ScZr4Ti (space group P-1) | r2SCAN | calculated bandgap energy: 0.00 eV
Sc3Ni2Zn3 (space group P-62m) | r2SCAN | resistivity–mean free path product along the worst axis: 20.2 ×10⁻¹⁶ Ω m²